InGaZnO4 with an amorphous structure, In atom (bonded to 5 O; to 6 O without the defect; 2.37 Å from the defect) at an O vacancy holding one H (charge -1; as H on metal; the missing O was bonded to 2 Ga and 1 Zn; nearest metals In at 2.0 Å, In at 2.1 Å, In at 2.4 Å, Ga at 2.8 Å and Ga at 3.5 Å) by LAK on r²SCAN geometries (remark: such values missed their lab check, which had only other elements; a learned potential made the glass; it may ionize in a larger cell; metals trap two of the electrons, and in HSE06 such forms are almost never as stable as charge +1) → ¹¹⁵In quadrupolar coupling constant C_Q -343 MHz
methylated amorphous SiO2 with 2.8 × 10¹⁴ Si-CH3/cm² and 1.4 × 10¹⁴ OH/cm² (SiOCH model), reaction Co(CO)3(NO) → Co(CO)2(NO)* + CO, 1.45 nm² supercell by rev-vdW-DF2//r²SCAN+rVV10 (remark: r2SCAN+rVV10 missed its lab check on barriers; one patch of a glass that a learned potential made; the slab may have a lower form) → ETS − EIS, with the adsorbed state as initial state (IS) 1.44 eV, ETS relative to the separated reactants 1.03 eV